At the r²SCAN+rVV10 level, a Pbcn ZrO₂ (100) slab in vacuum (6 cation layers) (indexing cell: 5.0 × 5.6 × 5.2 Å, surface substitution: O → 2 F, count on each face: 1 per 29 Å² cell) (remark: not checked against measurements; the Pbcn crystal isn't quite a minimum) shows a surface stress f along the 5.18 Å cell axis (f > 0 for tension) of 2.53 N/m, a surface stress in the in-plane direction orthogonal to the 5.18 Å edge of the surface cell (positive values tensile) of 7.18 N/m and an absolute value of the shear surface stress τ_xy with x parallel to the 5.18 Å lattice vector of 1.26 N/m.